Computed values

PBEsol run on MoNbS4, ultrathin sheet, +4% in-plane biaxial strain finished: WF = 6.14 eV
PBEsol+SOC run on plutonium triiodide (PuI3), ultrathin sheet (remark: doubtful) finished: WF = 4.98 eV
PBEsol run on CoFePI, ultrathin sheet (remark: doubtful) finished: WF = 3.06 eV
PBEsol run on ReMoSe4, ultrathin sheet, uniaxially strained by +1% along a shortest lattice vector finished: WF = 4.32 eV
PBEsol run on SnZrSe4, ultrathin sheet, +1% in-plane biaxial strain finished: WF = 5.94 eV
PBEsol run on Cd2SeTe, ultrathin sheet finished: WF = 4.72 eV
PBEsol run on TiSe2, sheet finished: WF = 5.32 eV
LDA run on Ti2SSe3, ultrathin sheet finished: WF = 5.65 eV
r²SCAN run on AmOBr, sheet, +2.25% biaxial strain in its plane (remark: doubtful) finished: WF = 5.79 eV
r²SCAN run on TaSSe, sheet, +3% uniaxial strain along a shortest lattice vector (remark: doubtful) finished: WF = 5.87 eV
PBEsol+D3(BJ) run on AgSbGa2S5, ultrathin sheet, +2% in-plane biaxial strain (remark: doubtful: the k-mesh, or the interpolation on it, may be too coarse) finished: WF = 3.96 eV
mBEEF run on Nb2S3Te, ultrathin sheet, uniaxially strained by +0.8% along a shortest lattice vector (remark: doubtful) finished: WF = 6.13 eV
rev-vdW-DF2 run on SnSeTe, ultrathin sheet finished: WF = 5.59 eV
PBEsol run on zirconium silicon telluride (ZrSiTe), ultrathin sheet finished: WF = 4.78 eV
PBEsol run on PtWSe2Te2, ultrathin sheet (remark: doubtful) finished: WF = 4.64 eV
HSEsol run on ZrHfS2Te2, ultrathin sheet, +1% in-plane uniaxial strain perpendicular to the shortest lattice vector finished: WF = 5.07 eV
LDA run on MgSi12, ultrathin sheet finished: WF = 4.63 eV
LDA+U run on WTeO6, ultrathin sheet (remark: doubtful) finished: WF = 8.77 eV
LDA run on molybdenum ditelluride (MoTe2), ultrathin sheet finished: WF = 4.83 eV
PBEsol run on Nb2PdS6, ultrathin sheet finished: WF = 5.66 eV
rev-vdW-DF2 run on GeSeTe, ultrathin sheet, using the PtSeTe cell parameters (remark: doubtful: a control may not isolate what it is meant to, or may not be quite as described) finished: WF = 5.41 eV
PBEsol run on Sn2SeTe, ultrathin sheet, using the Ge2SeTe cell parameters finished: WF = 3.34 eV
WC run on niobium disulfide (NbS2), ultrathin sheet, -1% in-plane uniaxial strain perpendicular to the shortest lattice vector finished: WF = 5.27 eV
PBEsol run on CuCl2, sheet finished: WF = 6.40 eV